## Mg2ScSbO6 in R3
HSE06 results
calculated minimum vertical gap between the valence and conduction bands: 5.75 eV

## triclinic Bi₁₆O₁₆(SO₃)₇(SeO₃) in P1, no. 1
HSE06 results
formation enthalpy: -1.16 eV/atom

## rutile titanium(IV) oxide in P4₂/mnm, no. 136
r2SCAN results
electron polaron level depth (E_CBM − ε_pol): 0.72 eV
self-trapping energy of the electron polaron: 0.10 eV
depth of the self-trapped electron level on Ti: 0.72 eV

## tetragonal Zr₃Ag₄ in I4/mmm, no. 139
r2SCAN results
remark: the magnetic order is undecided
net magnetization: 0.07 Bohr magnetons per atom

## ZrIr in Cmcm, (010) surface, slab: large
the study of adsorption in BEEF-vdW (on RPBE's structures) results
BEEF-vdW ensemble spread of the H* binding energy: 0.07 eV

## trigonal Ba₂H₂S in P3̄m1, no. 164
r²SCAN+rVV10 results
net magnetization: 0.00 Bohr magnetons per atom

## monoclinic YZr₅N₆ in C2/m, no. 12
r2SCAN results
mean atomic volume: 12.4 Å3/atom

## monoclinic Hf₄NiGe₄ in C2/m, no. 12
PBEsol results
mass per unit volume: 11.64 g/cm³
formation energy with respect to competing phases: 30 meV per atom
DOS at EF: 0.52 per eV per atom

## W3Re in Fm-3m
r2SCAN results
net magnetization: 0.00 Bohr magnetons per atom

## tetragonal Sr₂Pt₇AlP₃ in I4̄m2, no. 119
r2SCAN results
formation enthalpy: -0.97 eV/atom

## AgCSO3F3 in R-3
r²SCAN+rVV10 results
single-particle level of the hole polaron measured from the VBM: 2.02 eV
self-trapped hole (STH) binding energy: 0.804 eV

## orthorhombic titanium monosilicide in Cmcm, no. 63
r2SCAN results
formation enthalpy: -0.79 eV/atom
observed: TiSi (orthorhombic, Pnma): formation enthalpy = -39.2 kcal/mol

## L12 TiIr3 in Pm-3m
r2SCAN results
spin polarization of the current (negative for minority spin): 0.00 %
lowest plasma frequency ωp along any direction: 5.88 eV
highest Drude plasma frequency along any direction: 5.88 eV
ρ × λ: 8.1 10⁻¹⁶ Ω m²
best-axis ρλ product: 8.1 10⁻¹⁶ Ω m²
ρ0λ along the worst transport axis: 8.1 10⁻¹⁶ Ω m²

## rhombohedral HgGa₄Sb₄Te in R3m, no. 160, Hᵢ
the study of a defect (r²SCAN, against HSE06's band edges) results
formation energy of the defect with the Fermi level at mid-gap, under growth conditions that favour it: 1.66 eV

## MgHg12Cd11O24 in C2/m, (10-2) surface
r2SCAN results
γ_surf: 0.45 J/m2

## triclinic Ag₁₆Sn₇RuTe₈S₁₆ in P1, no. 1
HSE06 results
calculated band gap: 1.14 eV